DFT (r2SCAN) predicts that an O atom (bonded to 2 Ga and 1 Zn; 3.73 Å from the defect) at an O vacancy (charge +2; the missing O was bonded to 3 Ga and 1 Zn; nearest metals Ga at 2.4 Å, Ga at 2.4 Å, Ga at 2.5 Å, Zn at 2.7 Å and Zn at 3.0 Å) in amorphous GaZnO_x (Ga/Zn = 2/1) (remark: not checked against measurements; a learned potential made the glass; includes a lasting rearrangement of the glass; without the cell's charged background, about 0.2 eV higher per unit of positive charge; with the core hole its sign may differ) has a ΔEB(O 1s, initial state) with respect to the pristine-film O average of -0.12 eV and an initial-state ΔBE(O 1s) vs. the same atom without the defect of -0.06 eV.